Computed values

1. BaTiO(BO3)F (P63): r²SCAN magnetic moment 0.00 μB per atom
2. BaLa4Ti4O15 (P-3): r²SCAN magnetic moment 0.00 μB per atom
3. Be2B2O5 (Imm2): HSEsol magnetic moment 0.00 μB per atom
4. TiAl3B8 (P6/mmm): r²SCAN magnetic moment 0.00 μB per atom
5. Ba3ScBi3 (C2/m): r²SCAN magnetic moment 0.00 μB per atom
6. Ba3Ag (Pnma): r²SCAN (remark: the magnetic order is undecided) magnetic moment 0.22 μB per atom
7. NiGeO4 (Cmmm): r²SCAN magnetic moment 0.00 μB per atom
8. PrTbTe2 (R-3m): r2SCAN+rVV10 (remark: 4f moments left out) magnetic moment 0.00 μB per atom
9. Y2Mg17 (R-3m): r²SCAN magnetic moment 0.00 μB per atom
10. Li3NbO4 (I-43m): r²SCAN magnetic moment 0.00 μB per atom
11. Mg2GeSiN4 (Pmn21): r²SCAN magnetic moment 0.00 μB per atom
12. PaOs3B (P63/mmc): r2SCAN+rVV10 magnetic moment 0.00 μB per atom
13. Cs2Ba2Mg7Ga4F24 (Fd-3m): r²SCAN magnetic moment 0.00 μB per atom
14. HfNH (R-3m): r2SCAN+rVV10 magnetic moment 0.00 μB per atom
15. LaAgTi2O6 (Cmmm): r2SCANh magnetic moment 0.00 μB per atom
16. VCrAlB2 (Cmcm): PBEsol magnetic moment 0.00 μB per atom
17. FeGeO3 (Pmma): r2SCAN+U magnetic moment 0.00 μB per atom
18. TiTa2O7 (C2/m): r2SCAN+U magnetic moment 0.00 μB per atom
19. ZnGaSnAs3 (C2221): r2SCAN+rVV10 magnetic moment 0.00 μB per atom
20. CsZr2Ti3NbO13 (P21/m): HSE06 magnetic moment 0.00 μB per atom
21. MoTeSe (P-3m1): r2SCAN+rVV10 magnetic moment 0.00 μB per atom
22. Ca2Th3BAs3 (P63/mcm): r²SCAN magnetic moment 0.00 μB per atom
23. PdGeS (P213): r2SCAN+rVV10 magnetic moment 0.00 μB per atom
24. Ag2Sn2Te3 (R-3m): r2SCAN+rVV10 magnetic moment 0.00 μB per atom